Simulation summary

[PET-OMAD-S (machine-learned potential)] Ga2NbTiAs2 in P4mm (remark: without LO-TO splitting): highest Γ-point phonon frequency = 270 cm⁻¹